Calculations on ullmannite-type PdSbS with PBE yield a density of 7.01 g/cm³, an energy above competing phases of -35 meV/atom, a cohesive energy of 3.55 eV/atom and a states at Fermi level of 0.42 per eV per atom. Calculations on Ga2SO2(SO4)2F2 (P1) with r2SCAN+rVV10 yield a density of 3.18 g/cm³ and a cohesive energy of 4.41 eV/atom. With r2SCAN, we obtain for KBe2H5 (P321) a density of 1.14 g/cm³, an energy above competing phases of -3 meV/atom and a cohesive energy of 2.75 eV/atom. With r2SCAN+rVV10, we obtain for SrBiCuS3 (Cmcm) a density of 5.66 g/cm³ and a cohesive energy of 4.05 eV/atom. Calculations on RbVCl3 (Pm-3m) with r2SCAN+U yield a density of 3.19 g/cm³ and an energy above competing phases of 41 meV/atom. With r2SCAN, we obtain for ScNi4Be (Cmmm) a density of 6.74 g/cm³, an energy above competing phases of 53 meV/atom, a cohesive energy of 4.77 eV/atom and a states at Fermi level of 0.62 per eV per atom. With r2SCAN, we obtain for YAuH2 (Cmcm) a density of 8.98 g/cm³, an energy above competing phases of 148 meV/atom, a cohesive energy of 3.63 eV/atom and a states at Fermi level of 0.23 per eV per atom. With r2SCAN+U, we obtain for LiGdW2O8 (P2/c) a density of 7.77 g/cm³ and an energy above competing phases of -18 meV/atom.